DFT results

Calculations on an oxygen-for-nitrogen substitution in GaN (defect charge +1, point group C3v) with r2SCAN yield a mean distance from O to 4 Ga neighbours (for the defect's O) of 2.029 Å and a net spin moment of 0 μB.